Computed values

Formula	System	Theory	Remark	Result
Ga/P co-doped tetragonal Hf0.5Zr0.5O2 (P42/nmc) with 6.25% Ga and 6.25% P on the cation sites	stress-free, one quasi-random Hf14Zr14Ga2P2O64 cell	PBEsol	the same calculation in r2SCAN+rVV10 missed its lab check; the tetragonal cell is distorted, and is tetragonal only on average	mean static dielectric constant at fixed strain 31.1; ε_min^S (static, smallest principal value) 20.9; intermediate principal static dielectric constant at constant strain 32.6; greatest principal value of the static relative permittivity tensor at zero strain change 39.8
Pca2₁ HfO2 with Mg on 3.12% and Mo on 3.12% of the cation sites	stress-free, one quasi-random Hf30MgMoO64 cell	r2SCAN+rVV10	-	mean static dielectric constant at fixed strain 22.2; εaa(0) at fixed strain, a being the long axis 19.7; ε22^S (static) 23.7; static k value along the polar c axis at fixed strain 23.2
Hf0.5Zr0.5O2:Sc,H (P21/c monoclinic) with 3.12% cation-site Sc and 1.56% anion-site H	stress-free, one quasi-random Zr16Hf15ScO63H cell	r2SCAN+rVV10	-	mean static dielectric constant at fixed strain 18.3; ε_min^S (static, smallest principal value) 15.1; intermediate principal static dielectric constant at constant strain 19.1; greatest principal value of the static relative permittivity tensor at zero strain change 20.6
t-phase Hf0.5Zr0.5O2 (P42/nmc) doped with 6.25% Y (cation-site basis) and 3.12% H (anion-site basis)	stress-free, one quasi-random Hf15Zr15Y2O62H2 cell	r2SCAN+rVV10	this method missed its lab check; functionals disagree widely	mean static dielectric constant at fixed strain 55.5; ε_min^S (static, smallest principal value) 19.6; intermediate principal static dielectric constant at constant strain 62.6; greatest principal value of the static relative permittivity tensor at zero strain change 84.4
tetragonal (P42/nmc) HfO2 with Lu on 6.25% of the cation sites and compensating vacancies on 1.56% of the O sites	clamped to the polar phase's (111) plane at -2% biaxial strain, in its own lowest orientation, one quasi-random Hf30Lu2O63 cell	PBEsol	the same calculation in r2SCAN+rVV10 missed its lab check; the tetragonal cell is distorted, and is tetragonal only on average	mean static dielectric constant at fixed strain 30.7; clamped out-of-plane static dielectric constant, with the fourfold axis tilted about 55° from the normal 28.6; ε_min^S (static, smallest principal value) 19.2; intermediate principal static dielectric constant at constant strain 33.0; greatest principal value of the static relative permittivity tensor at zero strain change 40.1
polar orthorhombic (Pca21) Hf0.5Zr0.5O2 with La on 3.12% of the cation sites and P on 3.12% of the cation sites	stress-free, one quasi-random Hf15Zr15LaPO64 cell	r2SCAN+rVV10	-	mean static dielectric constant at fixed strain 23.9; εaa(0) at fixed strain, a being the long axis 20.5; ε22^S (static) 25.6; static k value along the polar c axis at fixed strain 25.7
polar orthorhombic (Pca21) Hf0.5Zr0.5O2 with N on 3.12% of the anion sites and compensating vacancies on 1.56% of the O sites	(001) film at -2% biaxial strain, one quasi-random Hf16Zr16O61N2 cell	PBEsol	not checked against measurements	mean static dielectric constant at fixed strain 22.5; film k value (static, out-of-plane, fixed strain) 24.2; mean electronic dielectric constant 5.43; εaa(0) at fixed strain, a being the long axis 19.8; ε22^S (static) 23.3; static k value along the polar c axis at fixed strain 24.2
Pca2₁ HfO2 with Sc on 6.25% and Mo on 3.12% of the cation sites	stress-free, one quasi-random Hf29Sc2MoO64 cell	HSE06	-	mean static dielectric constant at fixed strain 22.4; εaa(0) at fixed strain, a being the long axis 18.9; ε22^S (static) 24.2; static k value along the polar c axis at fixed strain 24.1